Calculations on the neutral H interstitial in trigonal Al3Ga2InN6 (P3m1, no. 156) (36-atom cell) with PBEsol yield a maximum host-atom displacement Δr_max of 0.548 Å.

With PBE+U, we obtain for tetragonal CoGa2O4 (I41/amd, no. 141) a maximum atom-resolved spin moment of 2.618 Bohr magnetons.

With PBE, we obtain for the neutral Cu interstitial in trigonal C6GeSi5 (P3m1, no. 156) (48-atom cell, from the pure elements) (remark: doubtful) a formation enthalpy of 5.8 eV.

Calculations on monoclinic Ga2InN6ScY2 (Cm, no. 8) with PBEsol yield a me* of 0.19 m0.